Computed values

Q: What does r2SCAN give for CoNiAu2Sn4 [P2/m] (+1% biaxial strain parallel to (100))?
A: The density of states within about 0.2 eV of the Fermi level is 0.461 states/eV per atom, the energy relative to the unstrained cell is 2.189 meV/atom and the mean in-plane stress, positive in tension is 1.863 GPa.

Q: What does rev-vdW-DF2 give for SrZrAs2 [R-3m]?
A: The density of states within about 0.2 eV of the Fermi level is 0.171 states/eV per atom and the mean Fermi velocity is 5.876 10⁵ m/s.

Task: estimate the AM05 result for ZrTaSiGe [Pmm2] (external pressure of 8 GPa).
Answer: density of states within about 0.2 eV of the Fermi level 0.430 states/eV per atom

Q: What does r2SCAN give for LaB2 [P6/mmm]?
A: The density of states within about 0.2 eV of the Fermi level is 0.546 states/eV per atom and the mean Fermi velocity is 5.383 10⁵ m/s.

Q: What does PBE give for TaSiAs [P4/nmm] (-0.5% biaxial strain parallel to (001))?
A: The density of states within about 0.2 eV of the Fermi level is 0.238 states/eV per atom.

Task: estimate the PBEsol result for PbSb [I-4m2] (remark: doubtful).
Answer: density of states within about 0.2 eV of the Fermi level 0.461 states/eV per atom and mean Fermi velocity 10.16 10⁵ m/s

Task: estimate the PBE result for a two-dimensional (2D) nanosheet of SrHfTe6.
Answer: density of states within about 0.2 eV of the Fermi level 0.385 states/eV per atom

Q: What does PBE give for LaCuGa3 [I-4m2]?
A: The density of states within about 0.2 eV of the Fermi level is 0.272 states/eV per atom.

Task: estimate the PBEsol result for ZnIn2O4 [I4/mmm].
Answer: density of states within about 0.2 eV of the Fermi level 0.093 states/eV per atom

Task: estimate the PBEsol result for ordered NiSi0.25Ge0.75 [Pm] (+2% biaxial strain parallel to (100)).
Answer: density of states within about 0.2 eV of the Fermi level 0.313 states/eV per atom and mean in-plane stress, positive in tension 4.019 GPa

Q: What does AM05 give for Pt2PdRuGe2Si2 [Pm]?
A: The density of states within about 0.2 eV of the Fermi level is 0.306 states/eV per atom.

Task: estimate the WC result for TiScO3 [R3c].
Answer: density of states within about 0.2 eV of the Fermi level 0.444 states/eV per atom, spin polarisation near the Fermi level 8.97 % and largest spin moment on one atom 0.507 μB

Q: What does LDA give for a sheet of TiTe2 (+2.4% biaxial strain in its plane)?
A: The density of states within about 0.2 eV of the Fermi level is 0.472 states/eV per atom, the energy relative to the unstrained cell is 6.801 meV/atom and the mean in-plane stress, positive in tension is 1.413 N/m.

Q: What does WC give for SrNi2As2 [P4/nmm] (same cell size and shape as SrPt2As2)?
A: The density of states within about 0.2 eV of the Fermi level is 0.745 states/eV per atom.

Q: What does LDA give for Te [Pm-3m]?
A: The density of states within about 0.2 eV of the Fermi level is 0.560 states/eV per atom.

Q: What does PBE give for Ru2N [R-3m] (shear strain of +1.8% between the [0001] and [1-100] directions)?
A: The density of states within about 0.2 eV of the Fermi level is 1.089 states/eV per atom, the mean Fermi velocity is 4.245 10⁵ m/s, the energy relative to the unstrained cell is 0.453 meV/atom and the shear stress is 0.723 GPa.

Q: What does r2SCAN give for L11 CuPt [R-3m]?
A: The density of states within about 0.2 eV of the Fermi level is 0.359 states/eV per atom and the mean Fermi velocity is 8.444 10⁵ m/s.

Task: estimate the GFN1-xTB (tight binding) result for WTiSSe3 [P3m1].
Answer: density of states within about 0.2 eV of the Fermi level 0.416 states/eV per atom, shear modulus (Hill average) 16.98 GPa, Young's modulus (Hill average) 46.09 GPa, elastic constant C11 142.3 GPa, elastic constant C12 34.21 GPa and elastic constant C13 16.35 GPa

Q: What does PBE give for NbCu2 [P6422] (external pressure of 1.5 GPa)?
A: The density of states within about 0.2 eV of the Fermi level is 0.669 states/eV per atom.

Task: estimate the r2SCAN result for ordered CuGa0.5Al1.5 [Pmmm].
Answer: density of states within about 0.2 eV of the Fermi level 0.297 states/eV per atom

Task: estimate the LDA result for V2Co3Cu3 [C2/m] (-4.5% [001] uniaxial strain, lateral dimensions fixed).
Answer: density of states within about 0.2 eV of the Fermi level 0.605 states/eV per atom

Q: What does PBE give for Ti4TaC5 [R-3m]?
A: The density of states within about 0.2 eV of the Fermi level is 0.228 states/eV per atom.

Q: What does rev-vdW-DF2 give for Mo2N [I41/amd]?
A: The density of states within about 0.2 eV of the Fermi level is 0.671 states/eV per atom.

Q: What does PBEsol give for In3Ga2AsSb4 [R3m] (-2.4% biaxial strain parallel to (0001)) (remark: doubtful)?
A: The density of states within about 0.2 eV of the Fermi level is 0.079 states/eV per atom.

Task: estimate the PBE result for TiNiSi2 [Pmn21] (+0.8% biaxial strain parallel to (001)).
Answer: density of states within about 0.2 eV of the Fermi level 0.371 states/eV per atom

Q: What does WC give for B2 CoGa [Pm-3m] (+1.6% strain applied along the [111] axis)?
A: The density of states within about 0.2 eV of the Fermi level is 0.637 states/eV per atom and the mean Fermi velocity is 2.494 10⁵ m/s.

Q: What does LAK give for AuGe2 [Fm-3m]?
A: The density of states within about 0.2 eV of the Fermi level is 0.487 states/eV per atom and the mean Fermi velocity is 9.408 10⁵ m/s.

Q: What does r2SCAN give for Ni3Sn2Bi2 [Cm] (external pressure of 9 GPa)?
A: The density of states within about 0.2 eV of the Fermi level is 0.372 states/eV per atom.

Q: What does r2SCAN give for Zr3Sn [Fm-3m] (+4.5% strain applied along the [111] axis)?
A: The density of states within about 0.2 eV of the Fermi level is 1.506 states/eV per atom, the mean Fermi velocity is 2.145 10⁵ m/s, the energy relative to the unstrained cell is 16.65 meV/atom and the uniaxial stress, positive in tension is 5.325 GPa.

Task: estimate the PBE result for VNbO4 [Cmmm] (external pressure of 8 GPa).
Answer: density of states within about 0.2 eV of the Fermi level 0.546 states/eV per atom, spin polarisation near the Fermi level 81.97 % and largest spin moment on one atom 1.431 μB

Task: estimate the PBEsol result for Nb2CN [Pmmn] (-2% strain applied along the [001] axis).
Answer: density of states within about 0.2 eV of the Fermi level 0.412 states/eV per atom, energy relative to the unstrained cell 5.313 meV/atom and uniaxial stress, positive in tension -8.107 GPa

Task: estimate the revTPSS result for HfNbO4 [P-4m2].
Answer: density of states within about 0.2 eV of the Fermi level 0.659 states/eV per atom